First-principles data

Calculations on SrMg2CrN4 (space group Pmn21, no. 31) with r2SCAN meta-GGA yield a m_e* of 3.00 m₀.
Calculations on CsFe2P6O18 (space group C2/m, no. 12) with r²SCAN+U yield a largest magnetic moment from the spin density integrated over an atomic sphere of 3.82 μB and an altermagnetic stabilisation energy, min E_other − min E_AM of -1.7 meV per magnetic atom.